At the transition-state theory on rev-vdW-DF2//r2SCAN+rVV10 level, bis(ethylcyclopentadienyl)ruthenium adsorbed on a full inhibitor layer of diethyl sulfide (bound by Et2S → C2H5S* + C2H5*; 2.2 per nm²) on bare (100) face of TiN (surface cell area 1.78 nm²) (remark: not checked against measurements; with estimated vibrations) shows a Arrhenius activation energy of molecular desorption (250 °C) of 0.68 eV, a log10 of the rate constant of molecular desorption in s⁻¹ (150 °C) of 10.1, a log10 of the rate constant of molecular desorption in s⁻¹ (250 °C) of 11.7 and a log10 of the rate constant of molecular desorption in s⁻¹ (350 °C) of 12.7.
At the transition-state theory on ωB97M-V//r2SCAN+rVV10 level, tetrakis(dimethylamido)hafnium adsorbed on a full inhibitor layer of benzotriazole (bound by benzotriazole + OH* → C6H4N3* + H2O; 4.2 per nm²), less one molecule per cell, on amorphous HfO2 with 6.7 OH per nm² (1.19 nm² cell) (remark: not checked against measurements; one patch of a glass that a learned potential made; with estimated vibrations) shows a Arrhenius activation energy of molecular desorption (250 °C) of 0.79 eV, a log10 of the rate constant of molecular desorption in s⁻¹ (150 °C) of 9.6, a log10 of the rate constant of molecular desorption in s⁻¹ (250 °C) of 11.5 and a log10 of the rate constant of molecular desorption in s⁻¹ (350 °C) of 12.7.
At the transition-state theory on HSE06-D3(BJ)//r2SCAN+rVV10 level, tetrakis(dimethylamido)hafnium adsorbed on a full inhibitor layer of (dimethylamino)dimethyl(octyl)silane (bound by SiMe2(nOct)(NMe2) + H* → SiC10H23* + C2H7N; 2.8 per nm²), less one molecule per cell, on amorphous SiO2 with 4.1 OH per nm² (1.45 nm² cell) (remark: not checked against measurements; a better pose may have been missed; one patch of a glass that a learned potential made; the reference layer relaxed to a lower form; the slab has a lower form; with estimated vibrations) shows a Arrhenius activation energy of molecular desorption (250 °C) of 0.74 eV, a log10 of the rate constant of molecular desorption in s⁻¹ (150 °C) of 10.3 and a log10 of the rate constant of molecular desorption in s⁻¹ (250 °C) of 12.0.
According to transition-state theory on r2SCAN+rVV10, AlCl3 adsorbed on a full inhibitor layer of butanethiol (bound by BuSH → C4H9S* + ½ H2; 6.1 per nm²), less one molecule per cell, on bare W(110) (1.48 nm² cell) (remark: not checked against measurements; it binds more strongly between the inhibitors; the reference layer relaxed to a lower form; with estimated vibrations) has a Arrhenius activation energy of molecular desorption (250 °C) of 0.41 eV, a log10 of the prefactor of molecular desorption in s⁻¹ (250 °C) of 16.1, a log10 of the rate constant of molecular desorption in s⁻¹ (150 °C) of 11.1, a log10 of the rate constant of molecular desorption in s⁻¹ (250 °C) of 12.1 and a log10 of the rate constant of molecular desorption in s⁻¹ (350 °C) of 12.7.
At the transition-state theory on optB88-vdW//r2SCAN+rVV10 level, MoO2Cl2 adsorbed on a full inhibitor layer of butanethiol (bound by BuSH → C4H9S* + ½ H2; 5.7 per nm²), less one molecule per cell, on Ru(0001) + (2×2)-O_hcp at θ = 1/4 (surface cell area 1.76 nm²) (remark: not checked against measurements; it binds more strongly between the inhibitors; rates may be too high at low temperature; the reference layer relaxed to a lower form; with estimated vibrations) shows a Arrhenius activation energy of molecular desorption (400 °C) of 0.51 eV, a log10 of the rate constant of molecular desorption in s⁻¹ (250 °C) of 11.5 and a log10 of the rate constant of molecular desorption in s⁻¹ (400 °C) of 12.6.